First-principles data

| Crystal | Space group | Case | Method | Remark | Result |
|---|---|---|---|---|---|
| free-standing (010) slab of nonpolar orthorhombic (Pbcn) Hf0.5Zr0.5O2 with 6 cation layers | - | orientation given in the axes of a 4.9 × 5.7 × 5.2 Å cell, Hf planes alternating with Zr planes, 1 H2O per surface, in-plane cell area 26 Å² | LDA on r2SCAN+rVV10 geometries | the same calculation in r2SCAN+rVV10 missed its lab check; it may have no barrier to the lower form; only metastable | surface energy (mean of both faces, relative to the crystal and free H2O at 0 K) 0.5 J/m² |
| free-standing fluorite (Fm-3m) CeO2(100) slab with 6 cation layers | - | exchange of one O for 2 F on both faces, 1 per face per 29 Å² cell | r2SCAN on r2SCAN+rVV10 geometries | not checked against measurements | surface energy (mean of both faces, relative to the crystal and free HF and H2O at 0 K) 0.2 J/m²; energy relative to the bulk cubic (fluorite, Fm-3m) phase and free HF and H2O at 0 K 62.6 meV per cation; energy change from the bare film (per O replaced by 2 F, taking up HF and giving off H2O, negative if favorable) -2.701 eV; magnitude of the difference between its faces' vacuum levels 0.01 eV |
| Pt | Fm-3m | (3 -1 1) surface, unreconstructed, vicinal to (100) | LDA on rescaled PBEsol geometries | not checked against measurements | surface energy 2.4 J/m² |
| TiN | Fm-3m | (553) face, unreconstructed vicinal of Ti-terminated (111), edge termination second lowest in energy in PBEsol at midpoint chemical potentials, minimum coordination 2 (on Ti), Δn_N = −0.33 per period relative to crystal and terraces | DFT-PBEsol | not checked against measurements | surface energy (chemical potentials midway between the pure elements' limits) 4.2 J/m² |
| β-Ga2O3 film (C2/m phase, (-201) orientation, free-standing, 6 cation layers) | - | 1 × (O → 2 Cl) on every face per 45 Å² cell, 2×1 surface cell, indices w.r.t. the 12.2 × 3.0 × 5.8 Å cell | r2SCAN on r2SCAN+rVV10 geometries | not checked against measurements | surface energy (mean of both faces, relative to the crystal and free HCl and H2O at 0 K) 0.5 J/m²; energy relative to the bulk β (C2/m) phase and free HCl and H2O at 0 K 111.4 meV per cation; energy change from the bare film (per O replaced by 2 Cl, taking up HCl and giving off H2O, negative if favorable) -1.686 eV; magnitude of the difference between its faces' vacuum levels 0.00 eV |
| freestanding HfO2 membrane with (112) faces and 8 cation layers, derived from the tetragonal P42/nmc polymorph | - | indexing cell 3.6 Å × 3.6 Å × 5.2 Å, H2O uptake of 4 per 36 Å² per side | r2SCAN+rVV10 | this method missed its lab check; it may have no barrier to the lower form; only metastable | surface energy (mean of both faces, relative to the crystal and free H2O at 0 K) -0.6 J/m² |
| unsupported (0001)-oriented slab of 4 cation layers from the P-3m1 hexagonal polymorph of La2O3 | - | 1 H2O adsorbed per side per 53 Å², (2×2) surface unit cell, indices of the 3.9 × 3.9 × 6.1 Å bulk cell | PBEsol on r2SCAN+rVV10 geometries | the same calculation in r2SCAN+rVV10 missed its lab check; it may have no barrier to the lower form; only metastable | surface energy (mean of both faces, relative to the crystal and free H2O at 0 K) 0.5 J/m²; energy change from the bare film (per H2O taken up, negative if favorable) -0.863 eV |
| free-standing (101) slab of nonpolar orthorhombic (Pbcn) ZrO2 with 5 cation layers | - | indexed with a = 5.0 Å, b = 5.6 Å, c = 5.2 Å, no adsorbates | LDA on r2SCAN+rVV10 geometries | not checked against measurements; the Pbcn crystal isn't quite a minimum; it may have no barrier to the lower form; only metastable | surface energy (mean of both faces) 1.7 J/m²; magnitude of the difference between its faces' vacuum levels 0.34 eV |